Calculated properties

| crystal | space group | functional | ΔEf [eV atom⁻¹] |
|---|---|---|---|
| RhCaAs₂ | P4/nmm, #129 | DFT (r2SCAN) | -0.9 |
| C₈H₁₂N₂O₆ | P2₁/c, #14 | r²SCAN+rVV10 | -0.6 |
| GaCu₂YSi | I4mm, #107 | DFT (r2SCAN) | -0.6 |
| SnV₈Hf₃ | P3m1, #156 | DFT (r2SCAN) | 0.0 |